Simulation summary

| Crystal | Space group | Theory | Distance to the next valence band [eV] |
|---|---|---|---|
| TaSm₃O₇ | No. 63 | DFT-r2SCAN | 0.04 |